We ran HSE06 hybrid DFT on Cd$_2$InNaSSe$_3$ (space group Cm) and found that its calculated smallest direct gap is 2.024 eV. When BaBeGeO$_4$ (space group Cm) (on the lattice of BaBeSiO4) is calculated with r2SCAN+D3(BJ)-ATM, the calculated smallest direct gap is 4.847 eV. When Cs3TaS2Se2 (space group Fmm2) (-2% biaxial strain in the (001) plane) is calculated with HSE06 hybrid DFT, the calculated smallest direct gap is 3.434 eV, the energy relative to the unstrained cell is 3.438 meV/atom and the mean in-plane stress, positive in tension is -0.717 GPa. We ran PBE0 on Al$_2$SSi (space group I$\bar{4}$2d) (-2% uniaxial strain along [100]) and found that its calculated smallest direct gap is 2.780 eV. We ran HSE06 hybrid DFT on ordered PbSe$_{0.8}$Te$_{0.2}$ (space group R$\bar{3}$m) (-1% biaxial strain in the (0001) plane) and found that its calculated smallest direct gap is 0.823 eV, its energy relative to the unstrained cell is 1.398 meV/atom and its mean in-plane stress, positive in tension is -0.749 GPa. When LuNbO$_4$ (space group P2/c) is calculated with HSEsol+SOC, the calculated smallest direct gap is 5.163 eV. We ran HSE06 hybrid DFT on ordered BaTe$_{0.75}$S$_{0.25}$ (space group Pm$\bar{3}$m) and found that its calculated smallest direct gap is 2.447 eV. We ran HSE06 hybrid DFT on Se$_2$Sr$_3$Te (space group P$\bar{3}$m1) (on the lattice of Ba3Se2Te) and found that its calculated smallest direct gap is 2.696 eV.